{"formula": "a-Ga₂O₃", "case": "Ga atom (bonded to 5 O at 1.88 to 2.01 Å), pristine, quenched model 8", "xc": "r²SCAN with semicore states", "remark": "such values missed their lab check; a learned potential made the glass; the sign means little, as η is near 1", "C_Q (e²qQ/h) of ⁷¹Ga [MHz]": 19.3}